First-principles data

We ran scalar-relativistic r2SCAN on the arsenic–ruthenium neutral-atom pair in isolation (lowest electronic state found, spin-unrestricted) and found that its S² expectation value at an internuclear distance of 0.3 Å is 1.19, its S² expectation value at an internuclear distance of 0.35 Å is 0.76, its S² expectation value at an internuclear distance of 0.4 Å is 0.76, its S² expectation value at an internuclear distance of 0.45 Å is 0.76, its S² expectation value at an internuclear distance of 0.5 Å is 3.75 and its S² expectation value at an internuclear distance of 0.6 Å is 0.76.
When vacancy-mediated W diffusion in Ta2C (space group P-3m1) (on Ta's site, paired with a vacancy of Ta) is calculated with optB86b-vdW on r2SCAN geometries (remark: the same calculation in r2SCAN missed its lab check), the diffusion activation energy at constant vacancy concentration is 3.56 eV.
When the short-circuited Pt/o-Hf0.5Zr0.5O2/Pt heterostructure (polar Pca2_1 phase, all layers (111)-oriented) (6 cation planes thick, ordered alloy, fcc Pt strained to fit the film, abrupt single-domain model, polarization counted from cubic fluorite) is calculated with TASK on r2SCAN+rVV10 geometries (remark: the same calculation in HSE06 missed its lab check; an electrode reconstructed), the electron injection barrier at the electrode from which the polarization points away is 2.86 eV, the n-type Schottky barrier with polarisation pointing towards the interface is 2.86 eV, the hole Schottky barrier height with polarization pointing away from the interface is 2.45 eV and the φBp at the interface where P points from the film into the electrode is 2.46 eV.
We ran HSE06-D3(BJ) on r2SCAN+rVV10 geometries on one Ne atom on free-standing monolayer h-BN with a single B vacancy (at the transition state for passing through) and found that its net spin magnetisation is 1 Bohr magnetons, its size of the largest atomic moment that opposes the main one (in its PAW sphere) is 0.66 μB, its size of the largest atomic moment (in its PAW sphere) is 0.66 μB and its calculated E_gap(Γ) for a sheet supercell of 71 atoms is 3.29 eV.
When the sodium–cobalt neutral-atom pair in isolation (lowest electronic state found, classical scattering by the repulsive part of the potential, Co striking Na at rest, by laboratory energy) is calculated with scalar-relativistic r2SCAN (remark: not checked against measurements), the nuclear stopping cross section at 356 eV is 386 eV Å², the nuclear stopping cross section at 1069 eV is 657 eV Å², the nuclear stopping cross section at 3563 eV is 1030 eV Å² and the nuclear stopping cross section at 10690 eV is 1430 eV Å².
We ran ωB97M-V/SMD//B3LYP-D4 on the sixth transition state in the aqueous cleavage of the Si-O bond of SiF3-OAs(OH)2 (a cluster model of arsenic-doped oxide) by HF2⁻ (3 further explicit waters, etchant at 1 mol/L, associative path; at this point: Si-O breaks) and found that its Si(central)–O(leaving) Wiberg index is 0.04, its partial charge on the central Si from IAO population analysis is 2.08 e and its q_IAO(leaving O) is -0.82 e.
When the gas-phase dissociative ionization e⁻ + Si(vinyl)2 → Si(vinyl)⁺ + C2H3 + 2 e⁻ is calculated with ωB97M-V//ωB97X-D3(BJ) (remark: not checked against measurements), the thermodynamic threshold energy at 0 K is 10.25 eV.
When the iron–iodine neutral-atom pair in isolation (lowest electronic state found, relative to the separate atoms) is calculated with scalar-relativistic LDA (remark: not checked against measurements), the interaction energy at a separation of 2.2 Å is -3.457 eV.
We ran CCSD(T)//ωB97X-D3(BJ) on the gas-phase dissociation SnH2(AsH3) → SnH(AsH3) + H (remark: not checked against measurements) and found that its bond dissociation energy at 0 K is 2.68 eV.
When interstitial Te inside the layer in free-standing monolayer 2H-MoTe2 is calculated with hybrid DFT (HSE06) (remark: the same atoms are lower as another defect; not checked against measurements), the energy of formation when neutral, from solid tellurium is 3.32 eV, the neutral defect formation energy (Mo-rich) is 3.82 eV and the neutral defect formation energy (Te-rich) is 3.32 eV.
We ran ωB97X-D3(BJ) on gaseous TaEt (name: ethyltantalum) and found that its zero-point vibrational energy is 1.701 eV, its minimum harmonic frequency ω_min is 112 1/cm and its highest harmonic vibrational frequency is 3125 1/cm.
When substitutional Cl at the O site in low-density amorphous InGaZnO4 (ρ = 4.75 g/cm³) (charge -1, as a chloride ion, with two electrons trapped near it, with Cl bonded to Zn at 2.31 Å, Ga at 2.66 Å) is calculated with DFT (r2SCAN) (remark: a learned potential made the glass; in a larger cell the conduction band may take its electrons), the highest defect-mode frequency in the harmonic, fixed-host approximation is 226 1/cm and the net Bader charge of that chlorine atom is -0.66 e.